First-principles data

Calculations on Ba3CaAg4Se2Te2F4 (space group I4mm, tetragonal) with HSE12 yield a calculated VBM–CBM gap of 2.2 eV.